{"compound": "Σ3 [1-10] (77-5)/(-1 -1 11) asymmetric tilt boundary in fcc gold", "method": "LAK + Landauer transport", "remark": "the same calculation in r2SCAN missed its lab check", "area-specific resistance [fΩ m²]": 0.199, "average electron reflection coefficient, incident from the (77-5) grain [%]": 13.8, "average electron reflection coefficient, incident from the (-1 -1 11) grain [%]": 15.6, "G/A (Landauer) [×10¹⁵ S/m²]": 0.7382}
{"compound": "interface of fcc Ir and C2/m CuAl with Ir(111) ∥ CuAl(010)", "system": "bottom-up sequence, lattice matching 21:2 (surface cells), largest strain 1.6%, in-plane rotation of close-packed rows 3° per successive crystal", "method": "PBEsol+SOC + Landauer transport", "remark": "the same calculation in r2SCAN missed its lab check on sharp joins of pure metals; an idealized interface", "area-specific resistance [fΩ m²]": 1.35, "mean electron reflectivity seen from the lower Ir [%]": 77.0, "mean R for electrons entering the interface from the upper CuAl [%]": 35.2, "G/A (Landauer) [×10¹⁵ S/m²]": 0.4165}
{"compound": "Σ29 (423)[11-2] symmetric tilt grain boundary in fcc Al", "method": "r2SCAN + Landauer transport", "remark": "this method missed its lab check", "area-specific resistance [fΩ m²]": 0.430, "1 − T̄ (T̄ = mean electron transmission probability) [%]": 37.5, "G/A (Landauer) [×10¹⁵ S/m²]": 0.8718}
{"compound": "fcc Cu(111) – a-TaN – fcc Cu(111) junction, a-TaN melt-quenched and about 5 Å thick", "system": "lowest-energy of 3 small samples, listed bottom to top, close-packed rows parallel, both leads aligned", "method": "PBEsol + Landauer transport", "remark": "the same calculation in r2SCAN missed its lab check on sharp joins of pure metals; a learned potential made the glass; the film has reacted with the leads", "area-specific resistance [fΩ m²]": 1.98, "1 − T̄ (T̄ = mean electron transmission probability) [%]": 68.8, "G/A (Landauer) [×10¹⁵ S/m²]": 0.3477}
{"compound": "fcc-Ir(001)/F/fcc-Ir(001) with an interfacial F areal density of 6.8 nm⁻²", "system": "from bottom to top, no twist between close-packed directions", "method": "r2SCAN + Landauer transport", "remark": "this method missed its lab check on sharp joins of pure metals; an idealized interface; a lower structure may exist", "area-specific resistance [fΩ m²]": 0.597, "1 − T̄ (T̄ = mean electron transmission probability) [%]": 54.7, "G/A (Landauer) [×10¹⁵ S/m²]": 0.9151}
{"compound": "the asymmetric 61.9° grain boundary (1 -5 5)/(-7 -1 1) (Σ17) in CsCl-type RuAl", "method": "PBEsol + Landauer transport", "remark": "the same calculation in r2SCAN missed its lab check on pure metals' clean boundaries; a lower structure may exist; may not be converged", "area-specific resistance [fΩ m²]": 2.04, "average electron reflection coefficient, incident from the (1 -5 5) grain [%]": 73.8, "average electron reflection coefficient, incident from the (-7 -1 1) grain [%]": 72.2, "G/A (Landauer) [×10¹⁵ S/m²]": 0.3584}
{"compound": "θ-CuAl2 (-8 -3 1)/(4 1 1) 52° asymmetric GB", "method": "LAK + Landauer transport", "remark": "the same calculation in r2SCAN missed its lab check on pure metals' clean boundaries", "area-specific resistance [fΩ m²]": 1.10, "average electron reflection coefficient, incident from the (-8 -3 1) grain [%]": 50.0, "average electron reflection coefficient, incident from the (4 1 1) grain [%]": 50.5, "G/A (Landauer) [×10¹⁵ S/m²]": 0.4566}
{"compound": "the asymmetric 41.0° grain boundary (1 -11 7)/(3 -3 1) (Σ57) in fluorite CoSi2", "method": "r2SCAN + Landauer transport", "remark": "this method missed its lab check on pure metals' clean boundaries; a form of nearly equal energy has another resistance", "area-specific resistance [fΩ m²]": 2.35, "average electron reflection coefficient, incident from the (1 -11 7) grain [%]": 65.0, "average electron reflection coefficient, incident from the (3 -3 1) grain [%]": 65.5, "G/A (Landauer) [×10¹⁵ S/m²]": 0.2782}
{"compound": "APB with fault vector 1/2[1 -1 1] lying on (3 1 0) in IrAl of the CsCl type", "method": "r2SCAN + Landauer transport", "remark": "this method missed its lab check on pure metals' clean boundaries", "area-specific resistance [fΩ m²]": 3.38, "1 − T̄ (T̄ = mean electron transmission probability) [%]": 51.7, "G/A (Landauer) [×10¹⁵ S/m²]": 0.1529}
{"compound": "asymmetric 45° (-3 0 -1)/(5 -3 4) interface in a bicrystal of C11b MoSi2", "method": "r2SCAN + Landauer transport", "remark": "this method missed its lab check on pure metals' clean boundaries; sensitive to the cell, as the crystal has few channels; a form of nearly equal energy has another resistance", "area-specific resistance [fΩ m²]": 31.3, "average electron reflection coefficient, incident from the (-3 0 -1) grain [%]": 77.8, "average electron reflection coefficient, incident from the (5 -3 4) grain [%]": 79.3, "G/A (Landauer) [×10¹⁵ S/m²]": 0.02513}
{"compound": "asymmetric 33.6° grain boundary (-2 -13 5)/(-3 -3 2) (Σ33) in bcc Ta", "method": "PBEsol+SOC + Landauer transport", "remark": "the same calculation in r2SCAN missed its lab check; a lower structure may exist; a form of nearly equal energy has another resistance", "area-specific resistance [fΩ m²]": 1.32, "average electron reflection coefficient, incident from the (-2 -13 5) grain [%]": 70.3, "average electron reflection coefficient, incident from the (-3 -3 2) grain [%]": 69.8, "G/A (Landauer) [×10¹⁵ S/m²]": 0.5298}
{"compound": "the bcc Mo(110) / 12.5 S atoms per nm² / bcc Mo(110) junction", "system": "listed from the bottom up, close-packed rows parallel", "method": "LAK + Landauer transport", "remark": "the same calculation in r2SCAN missed its lab check on sharp joins of pure metals; an idealized interface", "area-specific resistance [fΩ m²]": 2.41, "1 − T̄ (T̄ = mean electron transmission probability) [%]": 72.9, "G/A (Landauer) [×10¹⁵ S/m²]": 0.3027}
{"compound": "(40-45) twin GB in TaN (WC prototype)", "method": "LAK + Landauer transport", "remark": "the same calculation in r2SCAN missed its lab check on pure metals' clean boundaries; a lower structure may exist; sensitive to the cell, as the crystal has few channels", "area-specific resistance [fΩ m²]": 85.0, "1 − T̄ (T̄ = mean electron transmission probability) [%]": 66.8, "G/A (Landauer) [×10¹⁵ S/m²]": 0.007862}
{"compound": "[1-10] asymmetric tilt boundary Σ9(111)/(-1-15) of fcc Ag", "method": "LAK + Landauer transport", "remark": "the same calculation in r2SCAN missed its lab check", "area-specific resistance [fΩ m²]": 0.113, "1 − T̄ (T̄ = mean electron transmission probability) [%]": 8.98, "G/A (Landauer) [×10¹⁵ S/m²]": 0.7910}
{"compound": "(031) twin boundary of C54-structured TiSi2", "system": "a shortest, c longest", "method": "LAK + Landauer transport", "remark": "the same calculation in r2SCAN missed its lab check on pure metals' clean boundaries", "area-specific resistance [fΩ m²]": 1.54, "1 − T̄ (T̄ = mean electron transmission probability) [%]": 48.7, "G/A (Landauer) [×10¹⁵ S/m²]": 0.3157}
{"compound": "the fcc Ir(111) / about 10 Å of melt-quenched W2N / fcc Ir(111) junction", "system": "mean of 3 small samples, listed from the bottom up, close-packed rows parallel, the two leads aligned", "method": "r2SCAN + Landauer transport", "remark": "this method missed its lab check on sharp joins of pure metals; a learned potential made the glass", "area-specific resistance [fΩ m²]": 3.15}